We ran LAK on r²SCAN geometries on an In atom (neighbours O at 2.12, 2.13, 2.18 and 2.32 Å; nearest metal Ga at 2.97 Å; 1.69 Å from the defect) with the most spin in its sphere at an O vacancy holding one H (charge 0; as H on metal; the missing O was bonded to 1 In, 1 Ga and 1 Zn; nearest metals In at 1.7 Å, Zn at 2.2 Å, Zn at 3.2 Å, In at 3.4 Å and Ga at 3.4 Å) in low-density non-crystalline InGaZnO4 (mass density 4.75 g/cm³) (remark: not checked against measurements; a learned potential made the glass; the isotropic part lacks core polarization; this form is never the stable one in HSE06) and found that its isotropic hyperfine constant A_iso of ¹¹⁵In is 5640 MHz, its principal hyperfine parameter A_ii of ¹¹⁵In (smallest in magnitude) is 5537 MHz, its ¹¹⁵In hyperfine coupling tensor principal component (intermediate in magnitude) is 5543 MHz and its principal value of A(¹¹⁵In) with the largest magnitude is 5839 MHz.